PbHg<sub>4</sub>SSe<sub>4</sub> (R3m) / MACE-MPA-0 (machine-learned potential) / lowest optical phonon at the zone centre (negative if imaginary): -106.0 cm⁻¹
MnTiVO<sub>4</sub> (Cm), +1.6% (010) biaxial strain / MACE-MPA-0 (machine-learned potential) / volume: 11.6 Å³/atom
LaPtSbO6 (P312) / LC-ωPBE / computed band gap: 9.98 eV
Pb3Si13 (R3m), -1.5% uniaxial strain along [0001] / PET-OMAD-S (machine-learned potential) / energy relative to the unstrained cell: 1.657 meV/atom / uniaxial stress, positive in tension: -1.563 GPa